First-principles data

[HSE06] amorphous TiO2, interstitial Ti (remark: this method missed its lab check; a learned potential made the glass): standard deviation over sites of the vertical level above valence band (charge +3 to +4) = 0.19 eV